1. Y3CuGa2Al3 (space group P-62m): r²SCAN resistivity ρ at 300 K 44.1 μΩ·cm
2. ScTiAuGa (space group P4mm), constrained to the ScTiIrGa lattice: r²SCAN resistivity ρ at 300 K 41.4 μΩ·cm
3. HfReSi (space group P-62m): r²SCAN resistivity ρ at 300 K 47.1 μΩ·cm
4. ZrRu4Si3 (space group P4/mmm): GGA-PBEsol resistivity ρ at 300 K 29.2 μΩ·cm
5. CaAgSi3 (space group I4mm): GGA-PBEsol resistivity ρ at 300 K 23.1 μΩ·cm
6. Pt5ZnAl2 (space group Cmmm): r²SCAN resistivity ρ at 300 K 20.8 μΩ·cm
7. WVSiGe3 (space group Amm2): r²SCAN resistivity ρ at 300 K 17.8 μΩ·cm
8. Pt (space group Fm-3m): r²SCAN resistivity ρ at 300 K 10.1 μΩ·cm [measured: resistivity 10 μΩ cm (293 K)]
9. Ir3PtCu4 (space group P4/mmm): GGA-PBEsol resistivity ρ at 300 K 19.0 μΩ·cm
10. La2PtZn (space group Amm2): GGA-PBEsol resistivity ρ at 300 K 94.4 μΩ·cm
11. NbV2C2 (space group R-3m): GGA-PBEsol resistivity ρ at 300 K 16.6 μΩ·cm
12. Ba2Al3Si (space group P-6m2): GGA-PBEsol resistivity ρ at 300 K 99.4 μΩ·cm